According to BEEF-vdW, a C dopant on a N site (next to 2 Mg and 4 Zr) in MgZr4N5 in No. 87 (1 in 15) has a substitutional energy of 2.0 eV.
At the r2SCAN+D3(BJ)-ATM+SOC level, a Br dopant on a S site in Sb2SSe2 in No. 160 (1 in 7) (remark: doubtful: it includes the strain energy of another functional's geometry) shows a substitutional energy of -0.2 eV.
At the HSE06 level, Li substituting for Pt (site 2 of 2) in D022 VPt3 in I4/mmm (1 in 24) shows a substitutional energy of 0.0 eV.
According to PBEsol, V substituting for P in CuPN2 in I-42d (1 in 10) has a substitutional energy of -1.1 eV.
At the r2SCAN+D3(BJ)-ATM level, a Mg dopant on a Li site (site 3 of 3) in Li2NbO3 in No. 12 (1 in 12) (remark: doubtful: it includes the strain energy of another functional's geometry) shows a substitutional energy of -0.1 eV.
According to HSE06, Pb substituting for Ge in half-Heusler TiPtGe in F-43m (1 in 8) (remark: doubtful: it includes the strain energy of another functional's geometry) has a substitutional energy of 1.5 eV.
According to mBEEF, a Mo dopant on a Cr site in NbCrPt6 in No. 123 (1 in 4) (remark: doubtful: it includes the strain energy of another functional's geometry) has a substitutional energy of 1.0 eV.
At the r2SCAN+SOC level, a W dopant on a Ti site (site 1 of 2) in D024 TiPt3 (1 in 8) (remark: doubtful: it includes the strain energy of another functional's geometry) shows a substitutional energy of 3.0 eV.
According to r2SCAN, a Nb dopant on a Hf site (next to 4 C and 1 N) in Hf8C4N3 in No. 12 (1 in 16) has a substitutional energy of 0.7 eV.
At the MACE-MPA-0 (machine-learned potential) level, a Nb dopant on a Ti site (site 3 of 4) in HfTi4C2N3 in No. 160 (1 in 16) shows a substitutional energy of 1.0 eV.
According to PBEsol, As substituting for Co in TaCo2Al in Fm-3m (1 in 16) has a substitutional energy of 2.1 eV.
At the PBEsol level, a Ga dopant on a Sn site in K2SnHfSe4 in No. 10 (1 in 4) (remark: doubtful) shows a substitutional energy of 0.3 eV.